Simulation summary

crystal; space group; system; theory; result
hexagonal ScBC; P6_3/mmc; -; linear response in r2SCAN; λ 0.18
monoclinic Cs3AlO3; P2_1/c; -; r2SCAN0, of the electrons alone, at long wavelengths; "optical birefringence 0.030; refractive index (RI) 1.695"
Ti2C; Fd-3m; -; r²SCAN; "λ_ep⟨(ħω)²⟩ in r²SCAN, including any correction for spin–orbit coupling 312 meV²; logarithmic average phonon frequency ω_log 32.2 meV"
Ba2CaGe2N2; P21/m; -; linear response in r2SCAN; λ 0.22
orthorhombic AuSnTe; Pca2_1; -; r²SCAN; "middle principal plasma frequency normalised by the highest 0.94; solar absorptance of a flat surface 42 %; T_vis (daylight, 10 nm thick film) 19 %; −ε′/ε″ (633 nm) 0.00; reflectivity R(λ = 633 nm) 58 %; difference in %R between polarizations (λ = 633 nm) 3 points"
hexagonal CdSe (cadmium selenide); P6_222; (10-13) surface plane; r2SCAN+rVV10; surface energy per unit area 0.52 J/m²
cubic BaBi3; Pm-3m; (211) surface plane; r2SCAN+rVV10; surface energy per unit area 0.53 J/m²
orthorhombic BaCdGeTe4; Ama2; -; HSE06; calculated min. direct gap 1.24 eV